Calculated properties

zinc blende GaP (space group F-43m), complex of interstitial hydrogen and a vacant gallium site (H_{i}–Va_{Ga}), charge -1, spin 1/2, about Cs symmetry, nucleus: P with 3 Ga at 2.35 to 2.36 Å, with the most spin | HSE06 (remark: the isotropic part lacks core polarization) | ³¹P principal hyperfine coupling constant (smallest in magnitude) 184 MHz | intermediate-magnitude principal value of the ³¹P hyperfine tensor 185 MHz | strongest principal phosphorus-31 hyperfine coupling 809 MHz
4H-SiC (space group P63mc), Mg on Si's site next to P on C's site, 4H polytype, charge 0, spin 1/2, on the quasi-cubic site of C and the quasi-cubic site of Si, about Cs symmetry, nucleus: P with 3 Si at 2.13 to 2.15 Å and 1 Mg at 2.34 Å, part of the defect, 3.22 Å from the atom with the most spin | HSE06 (remark: rough, as it's sensitive to the k-mesh; the isotropic part lacks core polarization) | ³¹P principal hyperfine coupling constant (smallest in magnitude) 42.6 MHz | intermediate-magnitude principal value of the ³¹P hyperfine tensor 43.9 MHz | strongest principal phosphorus-31 hyperfine coupling 87.0 MHz